When the gas-phase protolysis Pt(acac)2 + (CH3)3CNH2 → Pt((CH3)3CNH)(acac) + Hacac (Hacac: acetylacetone (enol), acac: acetylacetonate) is calculated with r2SCAN-D4//ωB97X-D3(BJ) (remark: the same calculation in ωB97M-V missed its lab check on activation energies; the saddle lies below the separated products), the 298 K activation enthalpy for the singlet channel measured from the separated-reactant asymptote is 74.5 kJ/mol. We ran B3LYP-D4/C-PCM on the Si–F bond-breaking reaction of Si(SiH₃)₃–F, a cluster model for Si following halogen-based etching, with OH⁻(aq) (6 additional explicit water molecules, 1 M etchant, associative mechanism) (remark: this method missed its lab check) and found that its free energy difference at 25 °C between the two points that fix the ωB97M-V barrier (upper minus lower) is 22.5 kJ/mol. When a surface Hf atom (bonded to 6 O, and to N of the adsorbate; 3.0 Å below the adsorbate-free surface's top heavy atom) beside the adsorbed product of the step O-H* + ZrCp(NMe2)3 → O-Zr(C5H5)(NMe2)2* + HNMe2 on amorphous HfO2 with 6.7 OH per nm² (coverage 0.84 per nm²) is calculated with r2SCAN+rVV10 (remark: one small patch, and a learned potential made the glass; the product may have lower forms), the Hf-O bond length (min) is 2.07 angstrom, the longest Hf–O bond length is 2.29 angstrom and the surface–adsorbate Hf–N bond length is 2.32 angstrom. When MgZnO2 (Pmc21) with Sb on 3.12% of the Mg sites (6.6×10²⁰ cm⁻³) (ordered alloy, periodic array of neutral dopants, at the undoped r2SCAN lattice, no spin-orbit coupling) is calculated with TASK on r2SCAN geometries (remark: not checked against measurements), the energy shift upon doping of the lowest component of the split valence band maximum is -0.258 eV, the spectral weight w of the lowest-lying state split from the VB edge is 14 %, the doping-induced shift of the second-lowest sublevel of the split valence band edge is 0.014 eV, the spectral weight of the second-lowest sublevel of the split valence band edge is 57 %, the change on doping of the energy of the third-lowest level split off the valence band edge is 0.092 eV and the percentage spectral weight of the third-lowest split VBM level is 22 %. When the recoil ejection of Si from the surface of Si(111) with a monolayer of Cl in on-top sites (one per top-layer Si) (Si kicked along the outward surface normal, bonded by 4 Si-Si bonds, 2.83 Å beneath the topmost atom, 1.15 nm² supercell, T = 0 K) is calculated with RPBE on r2SCAN geometries (remark: the same calculation in r2SCAN missed its lab check on differences between elements' cohesive energies), the neutral Si removal energy at frozen geometry is 8.02 eV. When a Ga atom (bonded to 5 O; 3.62 Å from the defect) at interstitial H (charge -1; as H on metal; nearest metals Ga at 1.7 Å, Ga at 1.8 Å, Ga at 2.6 Å, Ga at 2.9 Å and Ga at 3.2 Å) in Ga₂O₃ in the amorphous state is calculated with HSE06 on r2SCAN geometries (remark: such values missed their lab check; a learned potential made the glass; usually not the lowest form at this charge), the ⁷¹Ga quadrupole coupling constant (C_Q) is 20.3 MHz. We ran DD-PBE0 on HSE06 geometries on the point defect Ti_La in A-type lanthana (charge 0, spin 1/2, about Cs symmetry, nucleus: Ti with 4 O at 1.91 to 2.03 Å, part of the defect and with the most spin) (remark: transition-metal guests' couplings missed their lab check; much of the isotropic part may be the PAW potential's error; the orbital term is left out, and may be large) and found that its isotropic HFCC of titanium-47 is 44.0 MHz. We ran a collision-limit estimate on ωB97M-V//PBE0-D3(BJ) on the gas-phase reaction Al(SiCl3)Cl2 → AlCl2 + SiCl3 (remark: not checked against measurements) and found that its maximum possible log10 k∞ at 200 °C, k∞ in s⁻¹ is -13.7, its maximum possible log10 k∞ at 300 °C, k∞ in s⁻¹ is -8.0 and its maximum possible log10 k∞ at 400 °C, k∞ in s⁻¹ is -4.0.